pair of neutral Mg and Y atoms in vacuum, lowest electronic state found, spin-unrestricted
functional: scalar-relativistic PBE0
remark: unlike r2SCAN's
2M_S at R = 1.5 Å: 1
2M_S at R = 1.6 Å: 1
2M_S at R = 1.8 Å: 3
2M_S at R = 2 Å: 3
2M_S at R = 2.2 Å: 3

heavily doped SiGe (F-43m) with 0.926% substitution of Si by N ([N] = 2.2×10²⁰ cm⁻³), ordered alloy, periodic array of neutral dopants, at the undoped r2SCAN lattice, no spin-orbit coupling
functional: LAK on r2SCAN geometries
remark: not checked against measurements; one dopant per cell can't show mixed charge states
number of mobile carriers per dopant in the bands of the host: 0.00

reaction Ru(Me-amd)(CO)* → Ru(CO)* + Me-amd* on Ru(10-15), Me-amd: N,N'-dimethylacetamidinate
functional: rev-vdW-DF2
remark: this method missed its lab check
activation energy (E$_a$) relative to the adsorbed reactant state: 0.54 eV

bare (0001) face of beta-Si$_3$N$_4$, C atom (bonded to 3 H and Al) of intact adsorbed AlMe2Cl, coverage 0.67 per nm²
functional: r2SCAN+rVV10
remark: the surface is metastable, as it has a lower form; at best metastable, as a reacted form is lower
internuclear distance of the carbon-hydrogen bond: 1.09 angstrom
internuclear distance of the carbon-aluminum bond: 1.92 angstrom
Δz above the uppermost heavy atom of the adsorbate-free surface: 2.8 angstrom

anatase (TiO$_2$), v$_{\mathrm{Ti}}$-H$_{\mathrm{i}}$ complex, charge -3
functional: r2SCAN
Bader atomic charge at a single Ti site (distance to defect centre: 4.3 Å): 2.29 e

beta-Ga2O3 (C2/m), interstitial Cl
functional: r2SCAN with HSE06 band edges
remark: a lower state may be missing; such peaks were too low in GaN
luminescence band maximum for radiative capture of a hole by the defect with charge -1: 1.18 eV

Si(111) with one H on each top Si atom, etch step (*Si)GeHF2 + H2O(g) → *SiH + GeHF2(OH)(g) (H2O breaking the last Ge-Si back bond), 1.15 nm² cell
functional: HSE06-D3(BJ)//r2SCAN+rVV10
remark: not checked against measurements
adsorption energy before reaction (negative if bound): -0.22 eV
overall reaction energy, separated reactants to separated products: 0.32 eV
energy of reaction from the isolated reactants to the adsorbed products, without desorption: 0.06 eV
desorption energy of the volatile product: 0.26 eV

gas-phase fragmentation of Sc(SiH$_3$)$_3$ into separated Sc(SiH$_3$)$_2$⁺ (isomerized) and SiH$_3$⁻ ions by inelastic electron scattering
functional: r2SCAN-D4//ωB97X-D3(BJ)
remark: not checked against measurements
thermodynamic energy threshold E$_{thr}$ at 0 K: 6.68 eV

a-InGaZnO (In:Ga:Zn = 3:1:2), Zn atom (bonded to 4 O at 1.90 to 2.02 Å), defect-free, quenched sample 3
functional: HSE06 on r2SCAN geometries
remark: such values missed their lab check; a learned potential made the glass
electric quadrupole interaction constant C_Q(⁶⁷Zn): 17.6 MHz

hydroxylated monoclinic HfO$_2$($\bar{1}$11) surface (2.3 terminal OH/nm², 2.3 bridging OH/nm²), Cl atom (in Cl5Si2; bonded to Si, and to Hf of the surface; one of 2 alike) of reacted Si2Cl6 (split into Cl5Si2 (on Hf and O) and Cl (on Hf)), coverage 0.76 per nm²
functional: HSE06 ΔSCF on r2SCAN+rVV10 geometries
remark: its lab check passed, but had no case like this; other products may be lower
Cl 2p3/2 core-level binding energy (CLBE, from the surface's pre-adsorption vacuum level, aligned to one measured peak): 204.85 eV

the gas-phase dissociation i-C3F7⁺ → CF3CF + CF3⁺, parent molecule: heptafluoroisopropyl radical
functional: ωB97M-V//ωB97X-D3(BJ)
remark: not checked against measurements
energy change on dissociation at 0 K: 2.72 eV

oxygen-vacancy–hydrogen complex near the interface of an amorphous HfO$_2$ film on amorphous InGaZnO$_4$, 1.0 Å into the amorphous InGaZnO4 from interface 1
functional: HISS
remark: one site in one model; shallow levels aren't counted; the passivant doesn't stay bonded at the defect; includes a wider rearrangement of the stack
only stable charge state within the gap of amorphous InGaZnO$_4$: 3 e

B1-MgO/B1-BeO (110) superlattice, 1 and 1 cation planes in turn, stress-free
functional: PBEsol
remark: not checked against measurements; the rock-salt cell is probably only metastable
E − [0.5 E(rs-MgO) + 0.5 E(wz-BeO)]: 471.0 meV per formula unit

the reaction Rh(MeCp)* + H* → Rh* + MeCpH* on Rh(211), MeCpH: 1-methylcyclopentadiene
functional: harmonic transition-state theory on rev-vdW-DF2
remark: this method missed its lab check on barriers; the saddle is only one stage's, and another may be higher; the barrier may be too low, as DFT didn't follow the whole path; DFT didn't follow the whole path
log10 k$_{fwd}$ (s⁻¹ per site, unit coverages) at 200 °C: -4.0
log10 k$_{fwd}$ (s⁻¹ per site, unit coverages) at 300 °C: -1.2
log10 k$_{fwd}$ (s⁻¹ per site, unit coverages) at 400 °C: 0.8
log10 of the backward rate constant in site⁻¹ s⁻¹ at 300 °C and unit coverages: 3.4

(101)-oriented alpha-cristobalite SiO$_2$ with a silanol number of 4.9 OH/nm2 (all single silanols), reaction O-AlBr2* + H → O-AlBr* + HBr (ligand's removal by a hydrogen atom; following O-H* + AlBr3 → O-AlBr2* + HBr; the grafted Al is bonded to one O and one OH of the surface), 1.63 nm² cell
functional: HSE06-D3(BJ)//r2SCAN+rVV10
remark: not checked against measurements; no other adsorption site was searched
reactant adsorption energy (negative if bound): -0.02 eV

aluminum at the coherent interface between copper (111) and bilayer hexagonal BN, one solute atom per 0.66 nm², matched at 1:1 surface cells, rotated by 0°, BN strained by 0.7% and 0.7%
functional: RPBE+D4
remark: the same calculation in r2SCAN missed its lab check; an idealized interface, with no sites tried inside the BN
free-surface minus interface segregation energy per solute atom (Rice-Wang, negative = embrittling), with the solute on the Cu fracture surface: -0.14 eV